Relaxed structures from a DFT study of these cases:
- Nb in place of one Co atom in the top plane of the Co/Si-terminated CoSi2(110) surface
- Nb in place of one Co atom 1.9 Å below the Co/Si-terminated CoSi2(110) surface
- Nb in place of one Co atom 3.8 Å below the Co/Si-terminated CoSi2(110) surface

They can include metastable forms, forms that only their symmetry keeps from distorting, and reference structures, such as a clean host or a free molecule. Many lattices were held, and may come from another functional. Learned potentials proposed many of the starting structures, and made any amorphous part.

A slab (23 Co, 1 Nb and 48 Si atoms), relaxed in rev-vdW-DF2 with the first 24 atoms held:
72
Lattice="9.2596 0 0 -3.0865 8.73 0 0 0 23" pbc="T T F"
Si 0.772 1.091 5.5
Co 3.086 1.091 5.5
Si 5.401 1.091 5.5
Co 0 3.274 5.5
Si 2.315 3.274 5.5
Si 6.945 3.274 5.5
Si -0.772 5.456 5.5
Si 3.858 5.456 5.5
Co 6.173 5.456 5.5
Si 0.772 7.639 5.5
Co 3.086 7.639 5.5
Si 5.402 7.639 5.5
Co 0 0 7.39
Si 2.315 0 7.39
Si 6.945 0 7.39
Si -0.772 2.183 7.39
Si 3.858 2.183 7.39
Co 6.173 2.183 7.39
Si 0.772 4.365 7.39
Co 3.087 4.365 7.39
Si 5.401 4.365 7.39
Si -2.315 6.548 7.39
Co 0 6.548 7.39
Si 2.315 6.548 7.39
Si 0.805 1.127 9.233
Si 5.379 7.596 9.233
Co 3.107 1.102 9.275
Si 5.418 1.1 9.302
Co -0.003 3.282 9.301
Si 2.315 3.293 9.305
Si 6.942 3.256 9.302
Si 3.84 5.449 9.305
Co 6.17 5.433 9.275
Si -0.76 5.458 9.289
Si 0.774 7.627 9.289
Co 3.078 7.639 9.301
Co -3.043 8.699 11.031
Si -2.273 6.52 11.139
Si -0.732 8.7 11.139
Si 6.96 0.004 11.176
Si 3.85 2.209 11.165
Co 6.172 2.184 11.215
Si 8.49 2.167 11.176
Co 3.048 4.393 11.225
Si 5.374 4.363 11.165
Co 0.053 6.51 11.208
Si 0.73 4.298 11.268
Si 2.364 6.609 11.268
Si 0.82 1.044 12.92
Si 5.462 7.609 12.92
Co 3.095 1.101 13.004
Co 6.167 5.445 13.004
Si 2.282 3.294 13.137
Si -0.785 5.416 13.094
Si 3.828 5.48 13.137
Si 0.805 7.665 13.094
Si 5.4 1.155 13.159
Co -0.075 3.113 13.191
Si 6.884 3.253 13.159
Co 3.213 7.763 13.191
Si 2.138 0.101 14.949
Si 3.789 2.187 14.946
Si 5.374 4.428 14.946
Co -0.116 6.629 14.851
Si 6.791 6.68 14.949
Nb 8.705 0.392 14.969
Co 3.048 4.392 14.976
Si 0.724 4.475 15.001
Si 2.195 6.556 15.001
Co 6.124 2.217 15.103
Si -0.96 2.877 15.398
Si 3.14 8.675 15.398

A slab (23 Co, 1 Nb and 48 Si atoms), relaxed in rev-vdW-DF2 with the first 24 atoms held:
72
Lattice="9.2596 0 0 -3.0865 8.73 0 0 0 23" pbc="T T F"
Si 0.772 1.091 5.5
Co 3.086 1.091 5.5
Si 5.401 1.091 5.5
Co 0 3.274 5.5
Si 2.315 3.274 5.5
Si 6.945 3.274 5.5
Si -0.772 5.456 5.5
Si 3.858 5.456 5.5
Co 6.173 5.456 5.5
Si 0.772 7.639 5.5
Co 3.086 7.639 5.5
Si 5.402 7.639 5.5
Co 0 0 7.39
Si 2.315 0 7.39
Si 6.945 0 7.39
Si -0.772 2.183 7.39
Si 3.858 2.183 7.39
Co 6.173 2.183 7.39
Si 0.772 4.365 7.39
Co 3.087 4.365 7.39
Si 5.401 4.365 7.39
Si -2.315 6.548 7.39
Co 0 6.548 7.39
Si 2.315 6.548 7.39
Si 0.769 1.098 9.277
Co 3.08 1.095 9.31
Si 5.391 1.092 9.282
Co -0.007 3.281 9.283
Si 2.317 3.275 9.287
Si 6.929 3.258 9.296
Si 3.858 5.446 9.292
Co 6.177 5.448 9.269
Si -0.768 5.471 9.294
Si 0.769 7.644 9.286
Co 3.081 7.634 9.277
Si 5.398 7.629 9.274
Co 9.244 0.001 11.146
Si 2.315 0.025 11.216
Si 6.946 0.004 11.15
Co 6.125 2.16 11.193
Si 8.455 2.19 11.166
Si 0.78 4.396 11.153
Co 3.084 4.352 11.189
Si 5.393 4.353 11.151
Si -2.312 6.553 11.154
Co 0.016 6.577 11.185
Si 2.342 6.559 11.193
Si 3.813 2.146 11.266
Si 0.718 1.139 12.995
Co -0.004 3.327 12.998
Co 6.191 5.425 12.999
Si 5.393 1.104 13.126
Si 6.945 3.248 13.087
Si 2.316 3.31 13.131
Si -0.752 5.511 13.094
Si 3.883 5.456 13.081
Si 0.826 7.646 13.074
Co 3.176 7.669 13.054
Co 2.999 1.043 13.218
Si 5.527 7.654 13.156
Si 7.122 0.007 14.921
Co 6.227 2.183 14.947
Si 0.77 4.454 14.925
Si 2.326 6.605 14.935
Si -0.727 2.349 15.012
Si 3.904 2.298 14.987
Co 3.098 4.446 14.954
Si 5.43 4.373 14.953
Si 6.929 6.332 14.994
Co -0.009 6.678 14.96
Nb 0.578 0.098 15.286
Si 3.139 0.125 15.481

A slab (23 Co, 1 Nb and 48 Si atoms), relaxed in rev-vdW-DF2 with the first 24 atoms held:
72
Lattice="9.2596 0 0 -3.0865 8.73 0 0 0 23" pbc="T T F"
Si 0.772 1.091 5.5
Co 3.086 1.091 5.5
Si 5.401 1.091 5.5
Co 0 3.274 5.5
Si 2.315 3.274 5.5
Si 6.945 3.274 5.5
Si -0.772 5.456 5.5
Si 3.858 5.456 5.5
Co 6.173 5.456 5.5
Si 0.772 7.639 5.5
Co 3.086 7.639 5.5
Si 5.402 7.639 5.5
Co 0 0 7.39
Si 2.315 0 7.39
Si 6.945 0 7.39
Si -0.772 2.183 7.39
Si 3.858 2.183 7.39
Co 6.173 2.183 7.39
Si 0.772 4.365 7.39
Co 3.087 4.365 7.39
Si 5.401 4.365 7.39
Si -2.315 6.548 7.39
Co 0 6.548 7.39
Si 2.315 6.548 7.39
Si 0.772 1.065 9.291
Co 3.088 1.09 9.281
Si 5.403 1.117 9.291
Co 0.021 3.259 9.266
Si 2.339 3.282 9.291
Si 6.964 3.282 9.268
Si -0.773 5.436 9.268
Si 3.86 5.476 9.268
Si 0.748 7.629 9.291
Si 5.384 7.631 9.268
Co 3.066 7.653 9.265
Co 6.174 5.456 9.379
Si 6.92 0.036 11.13
Si -0.741 2.147 11.135
Si 3.884 2.216 11.144
Si 0.815 4.348 11.134
Si 2.273 6.559 11.13
Si -0.795 8.695 11.144
Co 6.197 2.257 11.181
Co 3.151 4.408 11.181
Co -0.062 6.501 11.181
Co 6.154 8.655 11.181
Si 5.445 4.425 11.357
Si 6.902 6.486 11.358
Co 2.95 7.736 12.95
Co 3.087 1.091 12.974
Co 0.137 3.177 12.96
Si 0.782 0.996 13.093
Si 5.391 1.185 13.093
Si 7.088 3.219 13.079
Si 2.408 3.296 13.093
Si -0.672 5.339 13.079
Si 3.758 5.574 13.078
Si 0.68 7.617 13.093
Si 5.257 7.694 13.078
Nb 6.173 5.456 14.104
Si 6.843 0.03 14.917
Si -0.677 2.145 14.915
Co 6.245 2.272 14.923
Si 0.838 4.289 14.915
Co 3.147 4.466 14.923
Co -0.06 6.45 14.924
Si 2.253 6.633 14.917
Co 6.098 8.64 14.923
Si 2.384 0.098 14.976
Si 3.789 2.086 14.975
Si 5.077 3.906 15.881
Si -1.991 7.007 15.881

A slab (23 Co, 1 Nb and 48 Si atoms), relaxed in rev-vdW-DF2 with the first 24 atoms held:
72
Lattice="9.2596 0 0 -3.0865 8.73 0 0 0 23" pbc="T T F"
Si 0.772 1.091 5.5
Co 3.086 1.091 5.5
Si 5.401 1.091 5.5
Co 0 3.274 5.5
Si 2.315 3.274 5.5
Si 6.945 3.274 5.5
Si -0.772 5.456 5.5
Si 3.858 5.456 5.5
Co 6.173 5.456 5.5
Si 0.772 7.639 5.5
Co 3.086 7.639 5.5
Si 5.402 7.639 5.5
Co 0 0 7.39
Si 2.315 0 7.39
Si 6.945 0 7.39
Si -0.772 2.183 7.39
Si 3.858 2.183 7.39
Co 6.173 2.183 7.39
Si 0.772 4.365 7.39
Co 3.087 4.365 7.39
Si 5.401 4.365 7.39
Si -2.315 6.548 7.39
Co 0 6.548 7.39
Si 2.315 6.548 7.39
Si 0.756 1.069 9.336
Co 3.086 1.084 9.269
Si 5.381 1.117 9.28
Co -0.006 3.271 9.269
Si 2.315 3.274 9.3
Si 6.914 3.285 9.279
Si -0.741 5.446 9.28
Si 3.858 5.456 9.3
Co 6.18 5.459 9.269
Si 0.793 7.613 9.279
Co 3.088 7.646 9.269
Si 5.418 7.662 9.338
Si 6.795 0.105 11.11
Si 8.339 2.291 11.11
Si -2.167 6.44 11.11
Si -0.619 8.626 11.11
Si 3.761 2.15 11.238
Co 6.032 2.283 11.209
Si 0.773 4.262 11.237
Co 3.087 4.365 11.232
Si 5.4 4.469 11.238
Co 0.141 6.448 11.209
Si 2.413 6.581 11.238
Nb 0.002 0.002 11.784
Co 2.88 0.968 13.075
Si 5.314 1.13 13.145
Co -0.048 3.038 13.075
Si 2.3 3.254 13.14
Si 6.88 3.344 13.145
Si -0.706 5.387 13.145
Si 3.873 5.478 13.14
Co 6.222 5.693 13.075
Si 0.859 7.601 13.145
Co 3.293 7.764 13.075
Si 0.748 1.058 13.946
Si 5.426 7.674 13.943
Si 3.778 2.115 15.006
Co 6.106 2.231 14.971
Si 0.735 4.267 15.006
Co 3.087 4.366 14.956
Si 5.439 4.465 15.006
Co 0.068 6.501 14.971
Si 2.396 6.616 15.006
Si 6.778 0.01 15.289
Si 8.423 2.339 15.289
Si -2.25 6.394 15.289
Si -0.603 8.721 15.289
Co 9.258 0 15.729

A slab (23 Co, 1 Nb and 48 Si atoms), relaxed in rev-vdW-DF2 with the first 24 atoms held:
72
Lattice="9.2596 0 0 -3.0865 8.73 0 0 0 23" pbc="T T F"
Si 0.772 1.091 5.5
Co 3.086 1.091 5.5
Si 5.401 1.091 5.5
Co 0 3.274 5.5
Si 2.315 3.274 5.5
Si 6.945 3.274 5.5
Si -0.772 5.456 5.5
Si 3.858 5.456 5.5
Co 6.173 5.456 5.5
Si 0.772 7.639 5.5
Co 3.086 7.639 5.5
Si 5.402 7.639 5.5
Co 0 0 7.39
Si 2.315 0 7.39
Si 6.945 0 7.39
Si -0.772 2.183 7.39
Si 3.858 2.183 7.39
Co 6.173 2.183 7.39
Si 0.772 4.365 7.39
Co 3.087 4.365 7.39
Si 5.401 4.365 7.39
Si -2.315 6.548 7.39
Co 0 6.548 7.39
Si 2.315 6.548 7.39
Si 0.858 1.371 9.013
Si 5.167 7.464 9.013
Si 5.427 1.066 9.301
Si 2.397 3.311 9.326
Si 6.977 3.258 9.301
Co 0.023 3.366 9.273
Si 3.851 5.366 9.326
Si -0.727 5.5 9.305
Si 0.745 7.581 9.305
Co 3.007 7.586 9.273
Co 3.063 1.051 9.388
Co 6.203 5.491 9.387
Nb -2.426 8.262 10.615
Si -0.545 1.972 11.105
Si 4.131 8.586 11.105
Co 6.372 2.041 11.203
Si 0.877 4.31 11.198
Si 2.401 6.466 11.198
Si 4.062 2.129 11.275
Si 5.519 4.19 11.274
Co 3.21 4.277 11.277
Co 0.059 6.505 11.277
Si 2.903 0.003 11.439
Si 7.138 5.991 11.439
Si 1.064 0.869 13.014
Co 0.246 3.029 12.987
Si 5.708 7.435 13.014
Co 3.399 7.488 12.987
Si 5.733 0.931 13.176
Si 7.206 3.014 13.177
Si 2.538 3.151 13.227
Si -0.497 5.217 13.227
Si 4.048 5.286 13.227
Si 1.087 7.459 13.227
Co 3.459 1.015 13.281
Co 6.369 5.129 13.28
Co -2.792 8.521 14.87
Si -0.475 1.98 14.99
Si 0.919 4.019 15.045
Co 0.346 6.302 15.041
Si -1.992 6.382 14.982
Si 2.689 6.522 15.044
Si -0.51 8.478 14.981
Si 4.148 8.519 14.987
Co 6.448 1.988 15.062
Si 4.124 2.125 15.116
Si 5.545 4.135 15.117
Co 3.228 4.264 15.123

A slab (23 Co, 1 Nb and 48 Si atoms), relaxed in rev-vdW-DF2 with the first 24 atoms held:
72
Lattice="9.2596 0 0 -3.0865 8.73 0 0 0 23" pbc="T T F"
Si 0.772 1.091 5.5
Co 3.086 1.091 5.5
Si 5.401 1.091 5.5
Co 0 3.274 5.5
Si 2.315 3.274 5.5
Si 6.945 3.274 5.5
Si -0.772 5.456 5.5
Si 3.858 5.456 5.5
Co 6.173 5.456 5.5
Si 0.772 7.639 5.5
Co 3.086 7.639 5.5
Si 5.402 7.639 5.5
Co 0 0 7.39
Si 2.315 0 7.39
Si 6.945 0 7.39
Si -0.772 2.183 7.39
Si 3.858 2.183 7.39
Co 6.173 2.183 7.39
Si 0.772 4.365 7.39
Co 3.087 4.365 7.39
Si 5.401 4.365 7.39
Si -2.315 6.548 7.39
Co 0 6.548 7.39
Si 2.315 6.548 7.39
Si 0.737 1.07 9.297
Co 3.065 1.097 9.279
Si 5.385 1.105 9.292
Co -0.003 3.241 9.297
Si 2.319 3.297 9.28
Si 6.926 3.285 9.292
Si -0.741 5.44 9.298
Si 3.838 5.445 9.28
Co 6.161 5.475 9.279
Si 0.797 7.616 9.298
Co 3.117 7.653 9.297
Si 5.41 7.679 9.297
Si 2.341 0.051 11.062
Si 6.906 6.505 11.062
Si 6.979 0.046 11.153
Si 8.457 2.136 11.154
Si 3.843 2.195 11.212
Co 6.148 2.201 11.198
Si 0.758 4.362 11.182
Co 3.072 4.376 11.2
Si 5.385 4.375 11.212
Co 0.001 6.547 11.231
Si 2.314 6.561 11.182
Co -0.066 3.195 13.009
Co 3.14 7.728 13.009
Co 2.978 1.086 13.059
Si 5.34 1.159 13.139
Si 2.28 3.317 13.126
Si 6.861 3.309 13.139
Si 3.807 5.475 13.126
Co 6.143 5.561 13.059
Si -0.711 5.283 13.153
Nb -1.551 7.645 13.172
Si 0.956 7.64 13.153
Si 0.618 1.196 13.443
Si 5.252 7.749 13.442
Si 3.771 2.207 14.971
Co 6.093 2.24 14.99
Si 0.67 4.32 15.044
Co 3.012 4.418 14.974
Si 5.35 4.44 14.971
Co -0.059 6.59 15.003
Si 2.324 6.659 15.044
Si 6.806 0.011 15.157
Si 8.432 2.312 15.159
Co 9.195 0.046 15.297
Si 2.37 0.234 15.351
Si 6.744 6.418 15.351
